{"compound": "PdIr2Hf", "space_group": "P4/mmm, #123", "method": "r²SCAN", "Hf 5d PDOS per atom integrated over occupied states": 3.0, "occupied Hf 5d band center relative to the Fermi level [eV]": -3.35, "Ir 5d PDOS per atom integrated over occupied states": 7.9, "occupied Ir 5d band center relative to the Fermi level [eV]": -2.96, "Pd 4d PDOS per atom integrated over occupied states": 9.1, "occupied Pd 4d band center relative to the Fermi level [eV]": -3.86}
{"compound": "NiYLa", "space_group": "P2_1/m, #11", "method": "r²SCAN", "Ni 3d PDOS per atom integrated over occupied states": 8.8, "occupied Ni 3d band center relative to the Fermi level [eV]": -2.10}